Simulation summary

| Compound | System | Functional | Mean Z* of Tb [e] | Mean Z* of Hf [e] | Mean Z* of O [e] |
|---|---|---|---|---|---|
| Tb-doped m-HfO2 (P21/c), 6.25 cat% Tb, with 1.56% compensating O vacancies | zero pressure, one Hf30Tb2O63 SQS | r²SCAN+rVV10 | 3.92 | 5.10 | -2.56 |